Calculated properties

Al2GaN3 in P3m1 (biaxially strained by +0.75% in the (10-10) plane) was studied in PET-OMat-S (machine-learned potential), where its volume equals 11.1 Å3/atom.